Simulation summary

rev-vdW-DF2 run on SeTa2 in P4/nmm, substitutional Sb on the Ta site (Sb_Ta) (13-fold site), 12.5% Sb (remark: doubtful: the average over energy may be far from the value at the Fermi level itself, and can even change the other way) finished: D(E) averaged from about 0.4 eV below to about 0.4 eV above E_F = 0.526 states/eV per atom
GGA-PBEsol run on AuBi2In8(001) in C2/m, 14.5 Å film finished: γ_surf = 0.4 J/m2
r2SCAN meta-GGA run on AsSc3Te2 in C2/c finished: mean atomic volume = 24 Å^3/atom
r2SCAN meta-GGA run on CrVO4-type InPO4 in Cmcm, Tl substituting for In, 1 in 6 finished: a = 5.352 Å, lattice parameter b = 8.048 Å, lattice parameter c = 6.865 Å, average of the 6 shortest interatomic distances from the doping site = 2.259 Å, ΔV_atom/V_atom = 1.348 %
HSE06 hybrid DFT run on ordered Zn0.5Cd1.5GaNO2 in P1 finished: average distance between Cd and its 4 nearest neighbours = 2.230 Å
r2SCAN meta-GGA run on Co2Ge2Lu in I4/mmm, substitutional Ta on the Lu site (Ta_Lu), 1 in 5 finished: D(E) averaged from about 0.4 eV below to about 0.4 eV above E_F = 0.554 states/eV per atom
rVV10 run on HfTiSnS6 in R3, Zr substituting for Hf, 1 in 4 finished: calculated electronic gap between occupied and empty levels = 0.165 eV
GGA-PBEsol run on Mg2Hg4SeS5 in P1 finished: mean atomic volume = 25 Å^3/atom
WC run on Ca2Ga6Y in P6/mmm (remark: doubtful) finished: D(E) averaged from about 0.2 eV below to about 0.2 eV above E_F = 0.429 states/eV per atom
DFT-LDA run on B4Ti3 in Immm, substitutional Br on the B site (Br_B) (3-fold site), 25% Br finished: D(E) averaged from about 0.4 eV below to about 0.4 eV above E_F = 0.390 states/eV per atom
GGA-PBEsol run on MgPSn in P4/nmm finished: calculated band-gap energy = 0.0 eV
r2SCAN meta-GGA run on As2Ga4NSb in I-4, substitutional C on the N site (C_N), 1 in 4 finished: substitutional energy = 1.7 eV
PBEsol+DMFT run on Mn2FeRuNi2Ga2 in P-4m2 finished: largest persistent d-electron local moment in the paramagnet = 3.217 μ_B, instantaneous d-shell moment (maximum over sites) = 3.451 μ_B
GGA-PBEsol run on Al2CuPd in P4/mmm, neutral vacant Al site (Va_Al), 32-atom cell finished: D(E) averaged from about 0.4 eV below to about 0.4 eV above E_F = 0.255 states/eV per atom
PET-OMAD-S (machine-learned potential) run on V2MoPd in P4/mmm finished: elastic modulus C44 = 70.92 GPa, VRH Poisson's ratio = 0.342, polycrystalline P-wave velocity = 5.781 km s⁻¹, isotropic aggregate V_S = 2.831 km s⁻¹, Debye temperature from elastic constants = 392.9 K
PET-MAD-S 1.6 (machine-learned potential) run on Cu2LaP2(100) in I4/mmm, 3.9 Å film finished: γ_surf = 1.1 J/m2